We ran Stillinger-Weber (force field) on CdZn4Se3Te2 (Imm2) and found that its Hill-averaged shear modulus GH is 28.81 GPa, its Hill-averaged Young's modulus is 75.52 GPa, its polycrystalline Poisson's ratio ν (Hill average) is 0.311, its longitudinal acoustic velocity (polycrystalline average) is 4.350 km s⁻¹, its transverse elastic wave velocity in the polycrystal is 2.280 km s⁻¹ and its Debye characteristic temperature from elastic data is 256.5 K.